Computed values

With SCAN, we obtain for a free-standing 2D crystal of GeS an ionization energy of 5.37 eV.
With WC, we obtain for a scheelite ZrGeO₄(001) slab (7.9 Å thick layer) an ionization energy of 7.31 eV.
With WC, we obtain for the (001) surface of YNbO4 (P2/c) (7.9 Å film) an ionization energy of 7.21 eV.
With PBEsol, we obtain for an ordered Mg₀.₅Zn₀.₅F₂(100) slab (P-42₁m) (7.1 Å thick layer) an ionization energy of 8.56 eV.
Calculations on an ordered Mg₀.₅Zn₀.₅O(010) slab (C2/m) (6.0 Å thick layer) with r2SCAN yield an ionization energy of 5.06 eV.
With HSE06@PBE, we obtain for a free-standing 2D crystal of ordered In₀.₇₅Ga₀.₂₅S (Cm) (1L) (remark: doubtful) an ionization energy of 6.93 eV.
Calculations on an ordered GaP₀.₅Sb₀.₅(11-20) slab (P3m1) (8.1 Å thick layer) with r2SCAN yield an ionization energy of 5.15 eV.
With LAK, we obtain for an YSc₄N₅(110) slab (I4/m) (15.3 Å thick layer) an ionization energy of 4.17 eV.
Calculations on a Mg₂SnSiN₄(100) slab (I-4) (11.8 Å thick layer) with revPBE yield an ionization energy of 4.85 eV.
With r2SCAN, we obtain for a free-standing 2D crystal of WS₂ an ionization energy of 5.92 eV.
With r2SCAN, we obtain for a sheet of MoSeTe (R3m) (1 layer) (remark: doubtful) an ionization energy of 4.87 eV.
When SnO2 (P42/mnm) is measured, the ionisation energy is 7.9 eV (valence band maximum relative to vacuum). With PBEsol, we obtain for a rutile SnO₂(001) slab (8.0 Å thick layer) an ionization energy of 6.47 eV.
Calculations on a free-standing 2D crystal of Ge₂Sb₂Se₅ (P-3m1) (2L) with r2SCAN yield an ionization energy of 5.01 eV.
With HSE06, we obtain for a film with its surfaces parallel to the (010) planes of SrCl₂ (thickness ~13 Å, I replacing the outermost Cl atoms) an ionization energy of 7.35 eV.
Calculations on a free-standing 2D crystal of Sb₆SSe₂Te₆ (Cm) (1L) with PBE+D3(BJ) (remark: doubtful) yield an ionization energy of 4.88 eV.
With PBE0@PBE, we obtain for an Al₂GaP₂As(010) slab (Imm2) (3.9 Å thick layer) an ionization energy of 6.41 eV.
With PBE, we obtain for an ordered Hf₀.₅Zr₀.₅O₂(010) slab (Pc) (15.9 Å thick layer) an ionization energy of 7.21 eV.
With PBEsol0, we obtain for a free-standing 2D crystal of CdCl2-type CoCl₂ (2L) an ionization energy of 8.64 eV.
With r2SCAN+rVV10, we obtain for a free-standing 2D crystal of ordered W₀.₅Mo₀.₅O₃ (Pm) (2L) (remark: doubtful) an ionization energy of 9.13 eV.
Calculations on a cubic Na₃PS₄(001) slab (17.3 Å thick layer) with LDA yield an ionization energy of 5.78 eV.
Calculations on the (010) surface of KScBr4 (Cmmm) (15.9 Å film) with PBE yield an ionization energy of 6.66 eV.
With RPBE+D3, we obtain for a Na₃AlGeSe(010) slab (Ima2) (13.8 Å thick layer) an ionization energy of 2.54 eV.
Measurements on In2O3 (Ia-3) find an ionisation energy of 8.15 eV. Calculations on a rh-In₂O₃(10-11) slab (6.9 Å thick layer) with PBE yield an ionization energy of 7.83 eV.
Calculations on an ordered Sn₀.₅Ge₀.₅O₂(010) slab (Cmmm) (13.1 Å thick layer) with PBEsol yield an ionization energy of 7.48 eV.
Measurements on MgO (Fm-3m) find an ionisation energy of 6.7 eV (MIES). Calculations on the (001) surface of MgO (Fm-3m) (12.7 Å film) with PBE yield an ionization energy of 5.23 eV.
With LDA, we obtain for a free-standing 2D crystal of TiSn₂S₆ (C2/m) (1L) an ionization energy of 6.51 eV.
With HSEsol, we obtain for the (11-20) surface of AgCuCl2 (P3m1) (3.9 Å film) an ionization energy of 6.32 eV.
Calculations on a free-standing 2D crystal of InSbSe₃ (R3m) (1L) with r2SCAN+D4 (remark: doubtful) yield an ionization energy of 5.47 eV.
As measured, Nb2O5 (phase not stated) has an ionisation energy of 7.79 eV. Calculations on a free-standing 2D crystal of Nb₂O₅ (P2₁/m) (1L) with PBE+D3(BJ) yield an ionization energy of 9.29 eV.
Calculations on Fe substituting for Cr in a sheet of CrSiTe₃ (1/6 substitution) with HSEsol yield an ionization energy of 5.42 eV.
Calculations on a free-standing 2D crystal of Pt₃SSe₅ (Cm) (2L) with rev-vdW-DF2 (remark: doubtful) yield an ionization energy of 5.42 eV.
Calculations on an ordered HgS₀.₅Se₀.₅(110) slab (Pmc2₁) (11.0 Å thick layer) with LDA yield an ionization energy of 5.61 eV.